DFT results

formula & symmetry & case & method & result \\
\hline
K2SnCl4·H2O & Pnma & (001) surface, a half layer of Cl termination above H (out of HO), Sn, O (out of HO), H, a half layer of Cl, 2 K, 2 Cl, 2 Cl, 2 K, 2 Cl, H, HO, Sn, Sn, HO, H, 2 Cl and 2 K & DFT-r2SCAN & out-of-plane displacement of outer chlorine atoms (positive away from the slab centre) -0.21 angstrom \\
Mg8Ir2Au & C2/m & (010) surface, Mg8Ir2Au termination above Mg8Ir2Au & DFT-r2SCAN & out-of-plane displacement of outer iridium atoms (positive away from the slab centre) -0.18 angstrom; out-of-plane displacement of outer gold atoms (positive away from the slab centre) -0.39 angstrom \\
Sm3Tl5 & Cmcm & (111) surface, Sm termination above Sm and 2 Tl & DFT-r2SCAN & out-of-plane displacement of outer samarium atoms (positive away from the slab centre) -0.29 angstrom \\
perovskite bismuth indate & Pna2_1 & (010) surface, O termination above O and O & DFT-r2SCAN & out-of-plane displacement of outer oxygen atoms (positive away from the slab centre) -0.22 angstrom \\
CaFeOSe & Pnma & (001) surface, Ca termination above Se & DFT-r2SCAN & out-of-plane displacement of outer calcium atoms (positive away from the slab centre) -0.27 angstrom \\
Cd2GeP4 & Pnma & (100) surface, ending in Cd2GeP2 over 2 P & DFT-r2SCAN & out-of-plane displacement of outer germanium atoms (positive away from the slab centre) 0.32 angstrom; out-of-plane displacement of outer cadmium atoms (positive away from the slab centre) -0.50 angstrom \\
LuGa2 & Imma & (001) surface, Lu termination above 2 Ga & DFT-r2SCAN & out-of-plane displacement of outer lutetium atoms (positive away from the slab centre) -0.23 angstrom \\
NbFe6Al5 & Immm & (011) surface, ending in half a plane of Al over Fe, Al, Fe and Al & DFT-r2SCAN & out-of-plane displacement of outer aluminum atoms (positive away from the slab centre) -0.09 angstrom \\